Task: estimate the r²SCAN+rVV10 result for Ca/Zr co-doped zinc-blende AlN (4.17% Ca and 4.17% Zr, as fractions of cation sites) (stress-free, one quasi-random Al44Ca2Zr2N48 cell) (remark: not checked against measurements).
Answer: energy relative to the wurtzite phase 73.0 meV per formula unit